Q: What does r²SCAN give for an O atom (bonded to 1 In and 2 Ga; 2.92 Å from the defect) at an O vacancy holding two H (charge 0; as two H on metals; the missing O was bonded to 1 In and 2 Ga; nearest metals Ga at 2.1 Å, In at 2.1 Å, Ga at 2.4 Å, Ga at 3.2 Å and In at 3.7 Å) in amorphous mixed oxide of indium, gallium and zinc in the atomic proportions 3:2:1 (remark: such values missed their lab check; a learned potential made the glass)?
A: The ¹⁷O NMR quadrupolar coupling parameter C_Q is 5.24 MHz and the asymmetry parameter of the nuclear quadrupole interaction is 0.52.

Q: What does LAK on r2SCAN geometries give for an O atom (bonded to 4 Zn; 2.67 Å from the defect) at interstitial H (charge -1; as H on metal; nearest metals Zn at 1.7 Å, Zn at 1.8 Å, Zn at 1.9 Å, Ga at 3.5 Å and In at 3.5 Å) in amorphous mixed oxide of indium, gallium and zinc in the atomic proportions 2:1:3 (remark: such values missed their lab check; a learned potential made the glass; usually not the lowest form at this charge; includes a lasting rearrangement of the glass; the sign means little, as η is near 1)?
A: The ¹⁷O NMR quadrupolar coupling parameter C_Q is 1.95 MHz.